DFT results

crystal & space group & case & theory & result \\
\hline
AuLi$_2$Ge & F$\bar{4}$3m, No. 216 & - & anisotropic Eliashberg theory in PBEsol & anisotropic Eliashberg T$_c$ 0.6 K \\
Al$_3$Cu$_2$La & P6/mmm, No. 191 & - & PBEsol & net magnetic moment μ 0.00 Bohr magnetons per atom \\
BiCdLi & F$\bar{4}$3m, No. 216 & - & PBEsol & αK_T (PBEsol, 300 K) 1.87 MPa/K; PBEsol adiabatic pressure derivative of temperature (∂T/∂p)_S at 300 K 10.2 K/GPa \\
NbTiNdO$_6$ & P2$_1$/c, No. 14 & - & r²SCAN & high-frequency relative permittivity 5.39; frequency of the softest optical mode at the Brillouin-zone center 46 cm^-1; maximum phonon frequency ω$_{max}$ at Γ (with NAC) 859 cm^-1; mean infrared-active phonon frequency 115 cm^-1 \\
BeLi$_2$Si & P6$_3$/mmc, No. 194 & - & r²SCAN & formation enthalpy -0.22 eV per atom \\
Cd$_2$K$_2$GeAs & P4mm, No. 99 & - & phonons alone in r²SCAN, at 300 K & mean free path of conduction electrons at 300 K with the r2SCAN meta-GGA 14.8 nm \\
Au2(SO4)3 & P-42c & - & r²SCAN+rVV10 & formation enthalpy -0.91 eV per atom \\
In$_3$Mg$_2$Li & Pmma, No. 51 & - & PBEsol & formation enthalpy -0.16 eV per atom \\
PbCdYb & P$\bar{6}$2m, No. 189 & - & r²SCAN & density 10.08 g/cm3; E$_{hull}$ (compound itself excluded from the hull) -31 meV atom⁻¹; energy of cohesion 2.44 eV per atom; DOS at the Fermi level 0.32 per eV per atom \\
ReAuO$_4$ & P3$_1$21, No. 152 & element: O & r²SCAN, with a core hole & mean E$_B$(O 1s) with the core hole included 529.61 eV; range of O 1s core-level binding energies across sites 0.75 eV \\
La$_2$H$_5$ & I4$_1$/amd, No. 141 & - & r²SCAN+rVV10 & net magnetic moment μ 0.00 Bohr magnetons per atom \\
NeCaF$_2$ & Fm$\bar{3}$m, No. 225 & - & r²SCAN & net magnetic moment μ 0.00 Bohr magnetons per atom \\